Calculated properties

| Compound | Symmetry | Case | Functional | Remark | Substitution energy [eV] |
|---|---|---|---|---|---|
| YCu<sub>6</sub>O<sub>8</sub> | Fm-3m, #225 | nitrogen on the oxygen site, 1 in 32 | r2SCAN | - | 3.55 |
| Cu<sub>2</sub>ZnSiS<sub>2</sub>Te<sub>2</sub> | C2, #5 | arsenic on the sulfur site, 1 in 8 | PBEsol | doubtful | 1.25 |
| SnAl4O7 | Pmn21 | Se substituting for O (site 4 of 4), 1 in 28 | AM05 | doubtful: it includes the strain energy of another functional's geometry | 4.62 |
| Sc<sub>2</sub>AuAg<sub>3</sub> | P4mm, #99 | indium on the gold site, 1 in 4 | HSE06 | doubtful | 0.76 |
| HgZn<sub>2</sub>S<sub>2</sub>Te | P3m1, #156 | phosphorus on the tellurium site (next to 4 Zn), 1 in 8 | PBEsol | - | 0.37 |
| La<sub>3</sub>AgSiSe<sub>7</sub> | P6<sub>3</sub>, #173 | antimony on the selenium site (site 1 of 3), 1 in 28 | PBEsol | - | 2.71 |
| PtCu<sub>3</sub> | Pm-3m, #221 | scandium on the platinum site, 1 in 8 | r²SCAN+SOC | doubtful: it includes the strain energy of another functional's geometry | 0.02 |
| Hg2Zn3SeTe4 | Cm | I substituting for Te (site 3 of 4), 1 in 12 | HSE06 | doubtful: it includes the strain energy of another functional's geometry | 1.06 |
| 2H-tin disulfide | - | manganese on the tin site, 1 in 9 | r2SCAN | doubtful: it includes the strain energy of another functional's geometry | -0.53 |
| BeSe | P-3m1 | As substituting for Se, 1 in 18 | MACE-MPA-0+D3(BJ) (machine-learned potential) | - | 2.08 |
| FeCo2NiB4 | Pm | C substituting for B (site 3 of 4), 1 in 16 | OFR2 | doubtful: it includes the strain energy of another functional's geometry | 2.12 |
| L12 Ni3Fe | Pm-3m | Al substituting for Fe, 1 in 8 | PBEsol | - | -1.44 |
| monoclinic arsenic telluride | - | platinum on the arsenic site (6-fold site), 1 in 12 | HSE06+D3(BJ) | doubtful: it includes the strain energy of another functional's geometry | -0.58 |
| Pd<sub>5</sub>Zn<sub>2</sub>Si | Pbam, #55 | indium on the zinc site, 1 in 8 | MACE-MPA-0 (machine-learned potential) | - | 0.15 |
| Cd<sub>4</sub>STe<sub>3</sub> | Pmm2, #25 | antimony on the cadmium site (next to 4 Te), 1 in 16 | PBEsol | doubtful | 2.25 |
| K2NiF4-type Ba<sub>2</sub>ZrO<sub>4</sub> | - | gallium on the zirconium site, 1 in 5 | r²SCAN+D3(BJ)-ATM | - | 7.16 |